Simulation summary

ZrTi$_{3}$Ag$_{4}$ (P4mm) / r2SCAN+rVV10 (remark: doubtful: it includes the strain energy of another functional's geometry) / formation energy per atom -0.1 eV/atom
SrAl$_{2}$O$_{4}$ (strontium aluminate) (Ama2) / DFT (PBEsol) / formation energy per atom -3.1 eV/atom; vs experiment: SrAl2O4 (P21): formation enthalpy -2340.5 kJ/mol, or -3.4654 eV/atom (298 K)